DFT results

compound; space group; functional; volume per atom [A^3/atom]
Zr₃MoRh₂ intermetallic; #164; r²SCAN; 18
Sc2W3Ge4; P21/c; r²SCAN; 16
Fe₄Ni₁₅Cu intermetallic; #123; r²SCAN; 11
LiCmF₄; #88; r²SCAN; 13
yttrium aluminum boride Y₂AlB₂; #65; r²SCAN; 16
As4 Be3 K2 Si1; #21; r²SCAN; 20
Na2MgHfSe4; P2/m; r²SCAN; 23
CsV(SO4)2; R-3; r2SCAN+U; 15
rubidium europium bismuth antimonide Rb₂Eu₂BiSb; #99; r2SCAN+rVV10; 44
silver copper cadmium fluoride AgCuCd₂F₈; #2; r2SCAN+U; 13
NH4Fe(HPO3)2; P63mc; r2SCAN+U+rVV10; 10
strontium bismuth ruthenium oxide SrBiRuO₆; #163; r²SCAN; 15
LaY₄Sc intermetallic; #12; r²SCAN; 33
Sc2InAl5; Amm2; r²SCAN; 18
Ac1 Ge1 O6 Ru1; #163; r²SCAN; 14
Mg₂VRh₃ intermetallic; #123; r²SCAN; 14